When the gas-phase ion-pair formation e⁻ + SiPhF2 → SiF2⁻ + Ph⁺ + e⁻ is calculated with PBE0-D3(BJ)//ωB97X-D3(BJ) (remark: not checked against measurements), the thermochemical reaction threshold ΔE(0 K) is 10.11 eV.

When the Si_Hf–V_Hf complex in baddeleyite-type HfO₂ (charge -3, spin 1/2, about C1 symmetry, nucleus: O with 2 Hf at 2.11 to 2.21 Å, with the most spin) is calculated with PBEsol on HSE06 geometries, the isotropic hyperfine parameter a for ¹⁷O is -24.1 MHz, the ¹⁷O dipolar hyperfine coupling T (A∥ = a_iso + 2T) is -104 MHz, the ¹⁷O quadrupole coupling constant is -11.8 MHz and the integrated spin magnetization in the atom's Voronoi volume is 0.719 electrons.

When the H₃PO₄-aided reaction of Si(NH₂)₂F-N(SiH₃)₂ (SiN cluster model) with liquid water to break the Si-N bond (1 M etchant, 3 more waters treated explicitly, associative channel) is calculated with LC-ωPBE-D3(BJ)/SMD//B3LYP-D4 (remark: this method missed its lab check; in ωB97M-V/SMD it lies below a neighboring minimum, so is no barrier from that side), the Gibbs energy ΔG of transition state 2 (transfer of hydrogen) relative to the infinitely separated reactants at 25 °C is -0.5 kJ mol⁻¹ and the free energy of the fifth transition state (hydrogen transfer) with respect to the isolated reactants at 25 °C is -60.8 kJ mol⁻¹.

When a Ga atom (with a share of the trapped electrons; neighbours O at 1.88, 1.88 and 1.94 Å; nearest metal Ga at 2.46 Å; 1.31 Å from the defect) at an O vacancy holding one H (charge -1; as H on metal; the missing O was bonded to 3 Ga; nearest metals Ga at 1.3 Å, Ga at 1.8 Å, Ga at 2.5 Å, Ga at 3.0 Å and Ga at 3.1 Å) in amorphous Ga₂O₃ is calculated with LAK on r²SCAN geometries (remark: such values missed their lab check; a learned potential made the glass; metals trap two of the electrons, and in HSE06 such forms are almost never as stable as charge +1), the ⁷¹Ga C_Q is -18.4 MHz and the η_Q is 0.85.

When the reaction Ru(acac)2* + O* → Ru(acac)* + CH3C(O)2CHC(CH3)O* on Ru(10-15) (acac: acetylacetonate) is calculated with harmonic transition-state theory on r²SCAN+rVV10//rev-vdW-DF2 (remark: the same calculation in rev-vdW-DF2 missed its lab check on barriers; a much lower path may exist), the common logarithm of the rate constant of the forward reaction in s⁻¹ per site, at 200 °C and unit coverages is -13.2, the common logarithm of the rate constant of the forward reaction in s⁻¹ per site, at 300 °C and unit coverages is -8.8, the common logarithm of the rate constant of the forward reaction in s⁻¹ per site, at 400 °C and unit coverages is -5.6 and the log10 of the reverse rate coefficient in s⁻¹ per surface site at 300 °C, for unit coverages of the reacting species is -5.3.

We ran RPBE + transition-state theory with r²SCAN vibrations on Mo₃Si (space group Pm3̄n, cubic) (0.2 at.% Mo-rich) (remark: the same calculation in r2SCAN missed its lab check on diffusion in compounds; a lower path may exist) and found that its E_a(D_f.u., 300 °C) for net transport of whole formula units, non-tracer is 5.12 eV, its base-10 logarithm of the diffusion coefficient for net transport of the compound as whole formula units, non-tracer, in cm²/s, at 100 °C is -71.5, its base-10 logarithm of the diffusion coefficient for net transport of the compound as whole formula units, non-tracer, in cm²/s, at 300 °C is -47.4 and its base-10 logarithm of the diffusion coefficient for net transport of the compound as whole formula units, non-tracer, in cm²/s, at 400 °C is -40.7.

We ran r²SCAN on O_Ge in α-Ge (experimental lattice constants, q = -2) and found that its Bader charge on a single Ge atom at 4.0 Å from the defect centre is -0.01 e, its Bader charge on a single Ge atom at 4.2 Å from the defect centre is -0.01 e, its Bader charge on a single Ge atom at 4.3 Å from the defect centre is -0.01 e and its mean QTAIM charge q(Ge) of 4 atoms 4.4 Å from the centre of the defect is -0.03 e.

When Cd_Ge in ordered Ge₀.₂₅Si₀.₇₅ (space group P4̄m2, tetragonal) (alloy with ordered site occupancies) is calculated with HSE06 (remark: may be too deep; this method missed its lab check), the (0/-) thermodynamic transition level above the valence band edge is 0.39 eV and the (0/-) thermodynamic transition level below the conduction band edge is 0.54 eV.